r2SCAN meta-GGA predicts that cubic Y₂Se₃ (Ia-3) has an average electron effective mass of 0.58 m_e.
DFT-LDA predicts that monoclinic Mg₂Cd₂ZnS₅ (Cm) has an average electron effective mass of 0.19 m_e.
DFT (PBEsol) predicts that Ti2Si5C7 (R3m) (-1.5% biaxial strain in the (0001) plane) has an average electron effective mass of 0.55 m_e.
rVV10 gives triclinic C₂₃H₆F₁₀O₂S₂ (P-1) (remark: doubtful) an average electron effective mass of 7.14 m_e.
r2SCAN meta-GGA predicts that orthorhombic Li₂MgI₄ (Cmmm) has an average electron effective mass of 0.45 m_e.
revTPSS gives monoclinic PdGeS₂Se (C2/m) (+1.5% biaxial strain in the (010) plane) an average electron effective mass of 0.42 m_e.
mTASK predicts that Mg2TeO5 (Cmcm) has an average electron effective mass of 0.62 m_e.
HSE06+D3(BJ) gives monoclinic C₆H₂I₄ (P2₁/c) (remark: doubtful) an average electron effective mass of 1.13 m_e.
DFT-LDA predicts that CsKPdSe2 (Imm2) has an average electron effective mass of 0.65 m_e.
r2SCAN meta-GGA predicts that rhombohedral PbIn₂SnO₆ (R-3) has an average electron effective mass of 0.30 m_e.
r2SCAN meta-GGA predicts that orthorhombic Sc₂TaNbO₈ (Pnc2) (+1.2% biaxial strain in the (001) plane) (remark: doubtful) has an average electron effective mass of 1.63 m_e.
DFT (PBEsol) predicts that Ca4N2Se (Cmcm) has an average electron effective mass of 0.34 m_e.
rVV10 gives triclinic NiTa₂Cl₁₂ (P-1) (remark: doubtful) an average electron effective mass of 4.24 m_e.
r2SCAN meta-GGA gives monoclinic Sr₄Ca₂SnGeTe₈ (C2/m) (remark: doubtful) an average electron effective mass of 0.27 m_e.
HSE06 hybrid DFT predicts that triclinic ZnInGaSe₃Te (P1) (+2.4% uniaxial strain along [100], other dimensions held) has an average electron effective mass of 0.16 m_e.
r2SCAN meta-GGA gives monoclinic MgGa₂HfN₄ (P2/m) an average electron effective mass of 0.45 m_e.
DFT (PBEsol) gives orthorhombic Cs₂PbTe₂ (Ibam) (-2.4% biaxial strain in the (001) plane) (remark: doubtful) an average electron effective mass of 1.21 m_e.
r2SCAN+D3(BJ) gives hexagonal N (P6₃/mmc) (at 1 GPa) an average electron effective mass of 1.40 m_e.
AM05 gives MgGeO3 (R32) an average electron effective mass of 0.32 m_e.
vdW-DF-C09 predicts that CrFCl2 (Immm) (-1% biaxial strain in the (001) plane) (remark: doubtful) has an average electron effective mass of 0.99 m_e.
r2SCAN+D3(BJ) gives monoclinic C₂H₆Hg (P2₁/c) (at 2 GPa) (remark: doubtful) an average electron effective mass of 1.13 m_e.
MVS predicts that orthorhombic POBr₃ (Pmn2₁) (on the lattice of POCl3) (remark: doubtful) has an average electron effective mass of 2.42 m_e.
DFT (PBEsol) predicts that Pb4ZnS5 (I4) (on the lattice of Pb4CdS5) has an average electron effective mass of 0.25 m_e.
r2SCAN meta-GGA predicts that triclinic C₆H₈O₄ (P1) (remark: doubtful) has an average electron effective mass of 2.58 m_e.
r2SCAN meta-GGA predicts that trigonal InAsSSe₂ (P3m1) has an average electron effective mass of 0.21 m_e.
r2SCAN meta-GGA predicts that wurtz-stannite Cu₂ZnSiS₄ has an average electron effective mass of 0.26 m_e.
DFT (PBEsol) predicts that rhombohedral ZrSn₅N₈ (R-3m) has an average electron effective mass of 0.13 m_e.
TASK predicts that rhombohedral CaTlInPbI₆ (R3) has an average electron effective mass of 0.97 m_e.
LAK gives K4Au2PBi (Amm2) an average electron effective mass of 0.41 m_e.
r2SCAN+D3(BJ)-ATM predicts that monoclinic C₁₆H₆F₄N₂O₂ (P2₁/c) (at 4 GPa) has an average electron effective mass of 3.89 m_e.
r2SCAN+D3(BJ) gives C22H12O4 (P-1) (remark: doubtful: two programs disagree under rVV10) an average electron effective mass of 2.78 m_e.
DFT-LDA predicts that tetragonal Rb₂O₈IBr (I-4m2) has an average electron effective mass of 0.46 m_e.